elementary step cyclo[CCCH2CH2CHCHCH2CH]* + O* -> cyclo[CCCH2CH2CCHCH2CH]* + OH* on the Ru(0001) surface
functional: rev-vdW-DF2
C–H distance in the transition state, breaking bond: 1.58 Å
d(H–O) at the transition state for the incipient bond: 1.29 Å
imaginary frequency of the transition state (magnitude, rigid slab): 1526 cm⁻¹
q_Bader(ads) at the TS: -1.64 e
ZPE correction to the forward barrier: -0.15 eV

*CH2CHO → *CH2CO + *H over Ir(111)
functional: rev-vdW-DF2
C–H distance in the transition state, breaking bond: 1.41 Å
imaginary frequency of the transition state (magnitude, rigid slab): 531 cm⁻¹
q_Bader(ads) at the TS: -0.36 e
ZPE correction to the forward barrier: -0.11 eV

*CH3CH2OH → *CH3CHOH + *H over Mo(110)
functional: rev-vdW-DF2
C–H distance in the transition state, breaking bond: 1.49 Å
imaginary frequency of the transition state (magnitude, rigid slab): 1036 cm⁻¹
q_Bader(ads) at the TS: -0.36 e
ZPE correction to the forward barrier: -0.18 eV

reaction Ti(CH3)2Cp2* → Ti(cyclo[CCHCHCHCH])(CH3)2(Cp)* + H* on Si-terminated C54-TiSi2(111)
functional: rev-vdW-DF2
C–H distance in the transition state, breaking bond: 1.55 Å
imaginary frequency of the transition state (magnitude, rigid slab): 846 cm⁻¹
q_Bader(ads) at the TS: -0.92 e
ZPE correction to the forward barrier: -0.12 eV

decomposition step of surface-bound cyclic CCH(O)CH2CH2CCHCHCH to cyclic C(O)CCHCHCHCCH2CH2 plus adsorbed H on Rh(211)
functional: rev-vdW-DF2
C–H distance in the transition state, breaking bond: 1.54 Å
imaginary frequency of the transition state (magnitude, rigid slab): 769 cm⁻¹
q_Bader(ads) at the TS: -0.76 e
ZPE correction to the forward barrier: -0.19 eV

reaction Co(EtCp)* → Co(cyclo[C(CHCH3)CHCHCHCH])* + H* on Si-terminated CoSi2(111)
functional: rev-vdW-DF2
C–H distance in the transition state, breaking bond: 1.67 Å
imaginary frequency of the transition state (magnitude, rigid slab): 936 cm⁻¹
q_Bader(ads) at the TS: -0.11 e
ZPE correction to the forward barrier: -0.21 eV

*CH3CHO → *CH2CHO + *H over Cu(111)
functional: rev-vdW-DF2
C–H distance in the transition state, breaking bond: 1.58 Å
imaginary frequency of the transition state (magnitude, rigid slab): 976 cm⁻¹
q_Bader(ads) at the TS: -0.50 e
ZPE correction to the forward barrier: -0.18 eV

*CH2CH → *C2H2 + *H over Ni(111)
functional: rev-vdW-DF2
C–H distance in the transition state, breaking bond: 1.27 Å
imaginary frequency of the transition state (magnitude, rigid slab): 260 cm⁻¹
q_Bader(ads) at the TS: -0.53 e
ZPE correction to the forward barrier: -0.10 eV

H atom transfer from adsorbed C2H2 to the Si-terminated (112) surface of tetragonal MoSi2, leaving CHC*
functional: rev-vdW-DF2
C–H distance in the transition state, breaking bond: 1.77 Å
imaginary frequency of the transition state (magnitude, rigid slab): 875 cm⁻¹
q_Bader(ads) at the TS: -2.25 e
ZPE correction to the forward barrier: -0.15 eV

reaction Ru(C6H6)(chd)* → Ru(cyclo[CCHCHCHCHCH])(chd)* + H* on Al-terminated RuAl(100), chd: 1,3-cyclohexadiene
functional: rev-vdW-DF2
remark: the barrier may be too low, as DFT didn't follow the whole path
C–H distance in the transition state, breaking bond: 1.52 Å
imaginary frequency of the transition state (magnitude, rigid slab): 731 cm⁻¹
q_Bader(ads) at the TS: -1.55 e
ZPE correction to the forward barrier: -0.20 eV

CH3C(CH3)N + O → CH3C(CH2)N + OH reaction with all species adsorbed on W(110)
functional: rev-vdW-DF2
C–H distance in the transition state, breaking bond: 1.50 Å
d(H–O) at the transition state for the incipient bond: 1.17 Å
imaginary frequency of the transition state (magnitude, rigid slab): 1046 cm⁻¹
q_Bader(ads) at the TS: -2.06 e
ZPE correction to the forward barrier: -0.12 eV

reaction cyclo[CH2CH2CHCHCH]* → CpH* + H* on Mo/N-terminated β-Mo2N(001)
functional: rev-vdW-DF2
C–H distance in the transition state, breaking bond: 1.60 Å
imaginary frequency of the transition state (magnitude, rigid slab): 918 cm⁻¹
q_Bader(ads) at the TS: -0.99 e
ZPE correction to the forward barrier: -0.13 eV

reaction Cu(acac)2* → Cu(CH3C(O)CHC(CH2)O)(acac)* + H* on Al-terminated θ-CuAl2(001) precovered with 2.7 CH3CH(CH2)CH3 per nm², 1.83 nm² cell, acac: acetylacetonate
functional: rev-vdW-DF2
remark: the surface itself rearranges; the search may have missed a lower arrangement of the layer
C–H distance in the transition state, breaking bond: 1.68 Å
imaginary frequency of the transition state (magnitude, rigid slab): 1005 cm⁻¹
q_Bader(ads) at the TS: -4.26 e
ZPE correction to the forward barrier: -0.17 eV

*CH3N(CH2)NH2 → *CH3N(CH)NH2 + *H over Co(0001)
functional: rev-vdW-DF2
C–H distance in the transition state, breaking bond: 1.63 Å
imaginary frequency of the transition state (magnitude, rigid slab): 852 cm⁻¹
q_Bader(ads) at the TS: -0.35 e
ZPE correction to the forward barrier: -0.15 eV

CH3NH* dissociation to CH2NH* and H* on NiSi(010) with mixed Ni/Si termination (indexed with b < a < c)
functional: rev-vdW-DF2
remark: the barrier may be too low, as DFT didn't follow the whole path
C–H distance in the transition state, breaking bond: 1.90 Å
imaginary frequency of the transition state (magnitude, rigid slab): 188 cm⁻¹
q_Bader(ads) at the TS: -0.84 e
ZPE correction to the forward barrier: -0.14 eV